Calculated properties

| compound | case | method | remark | E_2OH − E_molecule [eV] |
|---|---|---|---|---|
| one added water molecule, intact or split into two hydroxyls, in amorphous In-Ga oxide (In:Ga = 3:1) | at a site beside a void where it rests at charge 0 as two hydroxyls, with O bonded to Ga at 2.17 Å, In at 2.21 Å, In at 2.29 Å, and O bonded to In at 2.16 Å, In at 2.19 Å, In at 2.35 Å | r²SCAN | a learned potential made the glass; not checked against measurements, and a related check on crystals missed; one site in one model | -1.38 |